compound & system & functional & remark & quadrupole coupling C_Q of ⁶⁷Zn [MHz] & field-gradient asymmetry η \\
\hline
a-InGaZnO$_{4}$ (cooling rate 3 K/ps) & Zn atom (bonded to 4 O at 1.87 to 2.10 Å), defect-free, melt-quenched sample 1 & DFT-r2SCAN & such values missed their lab check; a learned potential made the glass & 24.2 & 0.67 \\